Computed values

orthorhombic Y4PtAu3 in Pmm2
functional: r2SCAN
density of states at the Fermi energy: 0.65 per eV per atom

tetragonal Y2ScZn in P4mm
functional: r2SCAN
density of states at the Fermi energy: 0.88 per eV per atom

orthorhombic BaPd5Ag7 in Imm2
functional: r2SCAN
density of states at the Fermi energy: 0.30 per eV per atom

Ba3Sn4Bi4 in Immm
functional: r2SCAN+rVV10
density of states at the Fermi energy: 0.37 per eV per atom

monoclinic Na2PaI8 in C2/m
functional: r2SCAN+rVV10
density of states at the Fermi energy: 0.047 per eV per atom

trigonal In2Sn2Bi in P-3m1
functional: r2SCAN+rVV10
density of states at the Fermi energy: 0.52 per eV per atom

orthorhombic Y3AlC3 in Pmma
functional: r2SCAN+rVV10
density of states at the Fermi energy: 0.29 per eV per atom

Sc2BiSb in P63/mmc
functional: r2SCAN+rVV10
density of states at the Fermi energy: 0.19 per eV per atom

rhombohedral Ti2BiS in R-3m
functional: r2SCAN
density of states at the Fermi energy: 0.79 per eV per atom

monoclinic Sc2GaC in C2/c
functional: r2SCAN
density of states at the Fermi energy: 0.51 per eV per atom

trigonal Ba3MgIr2O9 in P-3m1
functional: r2SCAN
density of states at the Fermi energy: 0.17 per eV per atom

hexagonal Ni2TiGe in P63/mmc
functional: r2SCAN
density of states at the Fermi energy: 0.80 per eV per atom

orthorhombic SrGa2Sn4 in Cmmm
functional: r2SCAN
density of states at the Fermi energy: 0.39 per eV per atom

orthorhombic Ru5IrGa6 in Immm
functional: r2SCAN
density of states at the Fermi energy: 0.80 per eV per atom

RbZnSbTe3 in Cmcm
functional: r2SCAN+rVV10
density of states at the Fermi energy: 0.028 per eV per atom

monoclinic FeTaTe2 in P21/c
functional: r2SCAN+rVV10
density of states at the Fermi energy: 0.21 per eV per atom